SnBrI [C2/m, monoclinic] (on the lattice of PbBrI) was studied in hybrid DFT (HSE06), where its theoretical VBM–CBM gap equals 2.48 eV.